First-principles data

r2SCAN shifted to the HSE06 gap+SOC predicts that orthorhombic Sb2Te2S in Pnma has a computed absorption onset energy minus bandgap of 0.08 eV, an optical absorption edge at 10 μm⁻¹ (direct transitions only) of 0.52 eV, a direct absorption coefficient at 589 nm of 62 per μm and a photovoltaic efficiency limit of a 0.5 μm film from direct optical transitions of 7.5 %.